DFT results

Calculations on a Si dangling bond (backed by three Si, a centre of the Pb family) near the interface of SiO₂/Si₀.₇₅Ge₀.₂₅(110) strained to Si (0.9 Å into the Si0.75Ge0.25 from interface 1, total charge 0, reaction: Si-H + HF → Si-F + H2) with HSE06 + transition-state theory with a kT/h prefactor (remark: one path at one site in one model; not checked against measurements) yield an order of magnitude, log10(k/s⁻¹), of the forward rate with zero-point vibrational energy correction at 125 °C of -7.0, an order of magnitude, log10(k/s⁻¹), of the forward rate with zero-point vibrational energy correction at 400 °C of 1.4, a log10(k_reverse [s⁻¹]) at 125 °C, incl. ZPE of -15.7 and a log10(k_reverse [s⁻¹]) at 400 °C, incl. ZPE of -3.8. Calculations on a cluster of 4 Pd atoms on a single layer of 1T-PtSe₂ (lowest total energy among the structures sampled, no cluster-surface reaction) with HSE06+D3(BJ)//r²SCAN+rVV10 (remark: the same calculation in r2SCAN+rVV10 missed its lab check) yield an E_b = [n E_adatom/slab − E_cluster/slab − (n − 1) E_slab]/n of 0.25 eV and an E_bind per atom, free-atom reference (positive = stable) of 2.57 eV. Calculations on the reaction RuCp2(g) + 15/2 O3(g) → Ru(s) + 10 CO2(g) + 5/2 H2(g) + 5/2 H2O(g) with RPBE//rev-vdW-DF2 (remark: this method missed its lab check, putting depositions too far uphill) yield a ZPE-uncorrected reaction energy (electronic energies only) of -57.00 eV, a free energy change of the reaction at 200 °C, 1 bar of each gas of -61.19 eV, a free energy change of the reaction at 300 °C, 1 bar of each gas of -62.05 eV and a free energy change of the reaction at 400 °C, 1 bar of each gas of -62.91 eV. Calculations on a Ga atom (bonded to 5 O; to 4 O without the defect; 3.54 Å from the defect) at an O vacancy with one H 2.6 Å away (charge -1; as H on metal; the missing O was bonded to 3 In and 1 Ga; the metals nearest to the vacant site are In at 1.7 Å, Ga at 2.2 Å, In at 2.2 Å, Ga at 2.5 Å and Ga at 3.5 Å) in amorphous In-Ga oxide (In:Ga = 2:1) with DFT (r2SCAN) (remark: not checked against measurements; a learned potential made the glass; metals trap two of the electrons, and in HSE06 such forms are almost never as stable as charge +1; without the cell's charged background, about 0.2 eV higher per unit of positive charge; with the core hole its sign may differ) yield an initial-state gallium 1s core-electron binding energy minus its mean value in the film without defects of 0.34 eV and a Ga 1s binding energy shift without final-state effects, relative to the same atom in the absence of the defect of 0.08 eV. Calculations on a free-standing 1.18 nm thick (100) film of Mo3Al [Pm-3n] (9 atomic layers, both faces Al/Mo-terminated, 300 K, current along the more conductive in-plane <100> axis) with PBEsol on rescaled r²SCAN geometries (remark: not checked against measurements) yield a ballistic Landauer conductance per unit width at μ − E_F = -0.2 eV of 11.9 G₀/nm, a ballistic Landauer conductance per unit width at μ − E_F = -0.1 eV of 12.0 G₀/nm, a ballistic Landauer conductance per unit width at μ − E_F = +0.1 eV of 12.2 G₀/nm and a ballistic Landauer conductance per unit width at μ − E_F = +0.2 eV of 11.9 G₀/nm. With harmonic transition-state theory on optB88-vdW//rev-vdW-DF2, we obtain for the reaction WO2Cl2* → WOCl2* + O* on Si-terminated tetragonal WSi2(112) precovered with 4.0 N(CH3)2 per nm² (1.24 nm² cell) (remark: the same calculation in rev-vdW-DF2 missed its lab check on clean surfaces' barriers; the surface itself rearranges; the layer rearranges into a higher form than its reference, and a lower one may exist; any barrier to entering the layer is left out; may be too fast, as any rise to the separated fragments isn't counted) a log₁₀ of the reaction probability per gas-surface collision at 300 °C, without blocking by the layer of -0.1. Calculations on a Fe_{Ti} center in RuTi [Pm3̄m] with DFT (r2SCAN) (remark: not checked against measurements) yield a Fe impurity formation energy, referenced to bulk Fe and bulk Ti of 1.74 eV. Calculations on a C atom (bonded to 3 H and C) of intact adsorbed Si(nPr)(OMe)3 on hydroxylated anatase TiO2(001), with 4.7 terminal OH per nm² (coverage 0.78 per nm²) with HSE06 ΔSCF on r²SCAN+rVV10 geometries (remark: not checked against measurements; the real surface's full reconstruction is left out) yield a core-level C 1s binding-energy shift (relative to C bonded to 3 H and C in gaseous Si(nPr)(OMe)3) of -0.20 eV. With rev-vdW-DF2, we obtain for MoCl₄ on Si-terminated tetragonal MoSi₂(112) with 4.0 N(CH₃)₂ nm⁻² preadsorbed (1.24 nm² surface supercell) (remark: this method missed its lab check on clean surfaces; the surface itself rearranges; a bond is so stretched that an adsorbate may be little more than its pieces; the layer rearranges into a higher form than its reference, and a lower one may exist; an adsorbed state may be short-lived; it may split as it lands) a ΔE_ads relative to the clean surface (positive = weaker adsorption) of 2.10 eV. Calculations on an ordered monolayer of the thiol C11H24OS (R-SH → RS* + ½ H2, R = 11-hydroxyundecyl) on Al(111) (clean surface) (grafting density 3.63 molecules/nm², 1 per simulation cell) with BEEF-vdW on rev-vdW-DF2 geometries (remark: this kind of calculation missed its lab check; such changes were mostly too negative; a thicker slab binds a little more weakly) yield a work function shift ΔΦ on coating of -1.20 eV. With r²SCAN+rVV10, we obtain for the etch step SOCl2(g) → Cl (on 2 Ga) + SOCl (on 1 Ga and 1 O) (SOCl2 breaking its S-Cl bond) on bare β-Ga2O3(010) (1.37 nm² cell) (remark: the surface is metastable, as it has a lower form; charges from the smooth valence density) a total Bader charge of the gas-derived atoms at the transition state of -0.15 e and a q_Bader summed over the atoms from the gas (adsorbed product state) of 0.05 e. Calculations on the aqueous cleavage of the Ge-Ge bond of GeH2-Ge on an edge of a ten-atom cage cut from germanium and capped with H, as on a (100) face (a cluster model of germanium) by HF2⁻ (1 M etchant, +3 explicit H2O, direct reaction, no adduct formed) with LC-ωPBE-D3(BJ)/SMD//B3LYP-D4 (remark: this method missed its lab check; the change with temperature is unreliable; rough, as its top isn't a saddle; ωB97M-V's barriers for Ge and SiGe are far above those from measured etch rates) yield a log10 of the per-bond transition state theory rate in s⁻¹ at 80 °C in 1 M etchant of -14.2. With r²SCAN+rVV10, we obtain for the band of the Si-O stretch of OH bonded to Si (mixed with the motion of the slab's own bonds; the lower in wavenumber of 2 such; 2 modes per cell) at the reacting site after the step O-H* + SiMe2(NMe2)2 → O-SiMe2(NMe2)* + HNMe2 on OH-terminated α-cristobalite SiO₂(101) with 4.9 single Si-OH groups per nm² (1.6 nm² supercell) (remark: such values missed their lab check in r2SCAN+rVV10; the product may have lower forms) an intensity-weighted centroid of the harmonic frequencies of 911 cm⁻¹ and a harmonic band position after H → D exchange of 919 cm⁻¹. With transition-state theory on rev-vdW-DF2//r²SCAN+rVV10, we obtain for the etch step I2(g) → I (on its neighbour I) + I (on the site's own Ge), with the surface's Ge-I parted (the first reaction of I2 near the Ge-Ge back bond of (*Ge)GeI3; once the site has reacted with 2 HI) on Ge(111) with one H on each top Ge atom (surface unit cell of 1.25 nm²) (remark: r2SCAN+rVV10 missed its lab check on barriers; another bond may react more easily) a log10 of the reaction rate per free site (s⁻¹) from the gas at 1 Torr and 250 °C of 2.6, a log10 of the reaction rate per free site (s⁻¹) from the gas at 1 Torr and 600 °C of 2.7, a log10 of the first-order rate constant in s⁻¹ for reaction of the adsorbed reactant at 25 °C of 1.8, a log10 of the first-order rate constant in s⁻¹ for reaction of the adsorbed reactant at 250 °C of 6.6 and a log10 of the first-order rate constant in s⁻¹ for reaction of the adsorbed reactant at 600 °C of 9.2. Calculations on an In atom (neighbours O at 2.06, 2.22, 2.31 and 2.41 Å; H at 1.88 Å; nearest metal Ga at 3.28 Å; 1.77 Å from the defect) at an O vacancy with one H 2.9 Å away (charge 0; as H on metal; the missing O was bonded to 3 In and 1 Ga; the metals nearest to the vacant site are In at 1.8 Å, In at 2.2 Å, Ga at 2.2 Å, In at 3.4 Å and In at 3.6 Å) in am-InGaZnO₄ with HSE06 on r²SCAN geometries (remark: a learned potential made the glass; it may ionize in a larger cell; this form is never the stable one in HSE06) yield an atomic s spin population ρ_s in the PAW sphere of 0.054 electrons, a p-projected spin density integrated over the atomic PAW sphere of 0.046 electrons and a d component of the site-projected spin magnetisation (PAW sphere) of 0.009 electrons. Calculations on an O vacancy with added 2 H near the interface of amorphous La2O3 on amorphous HfO2 (0.5 Å into the amorphous HfO2 from interface 1) with TASK (remark: one site in one model; the passivant doesn't stay bonded at the defect; includes a wider rearrangement of the stack; its depth differs with its charge; the same calculation in HSE06 missed its lab check) yield a +4/+2 CTL referenced to the VBM of amorphous La₂O₃ of 1.72 eV.